1. SrMnNiAs<sub>2</sub> (I-4m2): r²SCAN elastic constant C<sub>13</sub> 45.89 GPa, elastic constant C<sub>33</sub> 70.50 GPa, elastic constant C<sub>44</sub> 25.55 GPa, maximum site-projected spin moment 3.640 Bohr magnetons, polycrystalline Poisson's ratio ν (Hill average) 0.302, longitudinal sound speed in the polycrystalline material 4.055 km/s
2. Cu<sub>3</sub>O<sub>2</sub> (R-3m): PBEsol elastic constant C<sub>13</sub> 37.76 GPa, elastic constant C<sub>33</sub> 77.03 GPa, elastic constant C<sub>44</sub> 10.08 GPa, maximum site-projected spin moment 0.111 Bohr magnetons, polycrystalline Poisson's ratio ν (Hill average) 0.410, longitudinal sound speed in the polycrystalline material 3.397 km/s
3. Sr3Lu2O5Te (P4/mmm): r²SCAN elastic constant C<sub>13</sub> 41.38 GPa, elastic constant C<sub>33</sub> 95.77 GPa, elastic constant C<sub>44</sub> 28.09 GPa, polycrystalline Poisson's ratio ν (Hill average) 0.297, longitudinal sound speed in the polycrystalline material 4.479 km/s, polycrystalline transverse sound velocity 2.406 km/s
4. TaRh (P4/mmm): PBEsol elastic constant C<sub>13</sub> 192.7 GPa, elastic constant C<sub>33</sub> 428.4 GPa, elastic constant C<sub>44</sub> 122.8 GPa, polycrystalline Poisson's ratio ν (Hill average) 0.339, longitudinal sound speed in the polycrystalline material 5.036 km/s, polycrystalline transverse sound velocity 2.484 km/s
5. V<sub>2</sub>Al (I4/mmm): HSEsol elastic constant C<sub>13</sub> 105.8 GPa, elastic constant C<sub>33</sub> 263.4 GPa, elastic constant C<sub>44</sub> 131.2 GPa, polycrystalline Poisson's ratio ν (Hill average) 0.239, longitudinal sound speed in the polycrystalline material 7.817 km/s, polycrystalline transverse sound velocity 4.577 km/s
6. NaLiNb<sub>2</sub>Se<sub>4</sub> (P-3m1): PBEsol elastic constant C<sub>13</sub> 37.36 GPa, elastic constant C<sub>33</sub> 111.4 GPa, elastic constant C<sub>44</sub> 41.50 GPa, polycrystalline Poisson's ratio ν (Hill average) 0.230, longitudinal sound speed in the polycrystalline material 4.754 km/s, polycrystalline transverse sound velocity 2.816 km/s
7. CaSrSTe (R3m): r²SCAN elastic constant C<sub>13</sub> 29.48 GPa, elastic constant C<sub>33</sub> 77.72 GPa, elastic constant C<sub>44</sub> 36.32 GPa, polycrystalline Poisson's ratio ν (Hill average) 0.232, longitudinal sound speed in the polycrystalline material 4.601 km/s, polycrystalline transverse sound velocity 2.718 km/s
8. ScAgO2 (P63/mmc): PBEsol elastic constant C<sub>13</sub> 90.96 GPa, elastic constant C<sub>33</sub> 355.0 GPa, elastic constant C<sub>44</sub> 13.01 GPa, polycrystalline Poisson's ratio ν (Hill average) 0.367